When a neutral vacant Pd site (VPd) (site 3 of 3) in Ca2Pd3AuSi4 (space group No. 115) (calculated in a cell of 40 atoms) is calculated with r2SCAN, the density of electronic states g(E) within roughly 0.4 eV on either side of the Fermi level is 0.444 states/eV per atom.